Computed values

α-cristobalite SiO2(101) with 4.9 single silanols per nm², band of the symmetric Si-C stretch of CH3 bonded to Si (mixed with the symmetric Si-O stretch of O bonded to two Si; one mode per cell) at the reacting site before the step O-SiMe3* + WF6 → O-WF5* + SiMe3F (earlier: SiMe3(NMe2) binds at O-H and loses NMe2 as HNMe2), 1.6 nm² cell
functional: rev-vdW-DF2
remark: such values missed their lab check in r2SCAN+rVV10; less sure, as it couples to atoms that were held
vibrational frequency in the harmonic approximation: 579 cm-1